Calculated properties

ordered Hf0.25Zr0.75Se2 [P1, No. 1] was studied in LAK (remark: doubtful: it includes the strain energy of another functional's geometry), where its ΔH_mix relative to ZrSe2 (Pca21) and HfSe2 (Pca21) equals 0.078 meV atom⁻¹.